Computed values

With B3LYP-D4/C-PCM, we obtain for the third transition state in the aqueous cleavage of the Si-Ge bond of SiH2(OH)-GeH3 (a cluster model of SiGe) by F⁻ with NH4⁺ (3 further explicit waters, etchant at 1 mol/L, its parts already together, associative path; at this point: H transfer) a distance between the central Si and the leaving Ge of 4.156 Å and an absolute value of the imaginary frequency of 1103 cm^-1.